Computed values

## NaCl(110)/Pd(111) interface
r2SCAN+rVV10 with HSE06 band edges results
E_c − E_F at the interface: 3.05 eV